Task: estimate the PBEsol ΔSCF on r²SCAN+rVV10 geometries result for a surface Cu atom (bonded to 8 Cu, and to Si of the adsorbate; level with the adsorbate-free surface's top heavy atom) beside reacted SiH2Cl2 (split into ClH2Si (on Cu) and Cl (on Cu)) on clean Cu(100) (at a coverage of 0.99/nm²) (remark: its lab check passed, but had no case like this; other products may be lower).
Answer: Cu 2p3/2 binding energy (referenced to the Fermi level, calibrated to one measured line) 933.06 eV and Cu 2p3/2 chemical shift referenced to the substrate's own Cu 2p3/2 line 0.25 eV

Task: estimate the r²SCAN ΔSCF on r²SCAN+rVV10 geometries result for a Cu atom (in CuH3N2; bonded to N, and to O of the surface) of the adsorbed product of the step O-Cu(hfac)* + N2H4 → O-Cu(NHNH2)* + Hhfac (earlier: Cu(hfac)2 binds at O-H and loses hfac as Hhfac) on (101) surface of α-cristobalite SiO$_{2}$ with a single-silanol density of 4.9 nm⁻² (at a coverage of 0.61/nm²) (remark: its lab check passed, but had no case like this; its calibration, in a metal, may not carry over; the product may have lower forms; less sure for a transition metal in a compound).
Answer: Cu 2p3/2 core ionization energy (relative to the vacuum level of the surface with no adsorbate, calibrated using one experimental peak) 939.16 eV

Task: estimate the HSE06 ΔSCF on r²SCAN+rVV10 geometries result for a Cu atom (in C5H12CuSi; bonded to 2 C, and to 2 O of the surface) of the adsorbed product of the step O-H* + Cu(hfac)(vtms) → O-Cu(vtms)* + Hhfac (vtms = vinyltrimethylsilane) on surface-hydroxylated m-HfO$_{2}$(-111) (2.3 OH_t and 2.3 OH_br per nm²) (at a coverage of 0.76/nm²) (remark: its lab check passed, but had no case like this; its calibration, in a metal, may not carry over; the product may have lower forms; less sure for a transition metal in a compound).
Answer: Cu 2p3/2 core ionization energy (relative to the vacuum level of the surface with no adsorbate, calibrated using one experimental peak) 938.55 eV

Task: estimate the PBEsol ΔSCF on r²SCAN+rVV10 geometries result for a surface Cu atom (bonded to H and O; 1.1 Å below the adsorbate-free surface's top heavy atom; one of 3 alike) beside reacted trisilylamine (split into H8NSi3 (on Cu and O) and H (on Cu)) on clean Cu$_{2}$O(111) (at a coverage of 0.81/nm²) (remark: its lab check passed, but had no case like this; another termination may be more stable; the surface is metastable, as it has a lower form; its calibration, in a metal, may not carry over; other products may be lower; less sure for a transition metal in a compound).
Answer: Cu 2p3/2 core ionization energy (relative to the vacuum level of the surface with no adsorbate, calibrated using one experimental peak) 938.00 eV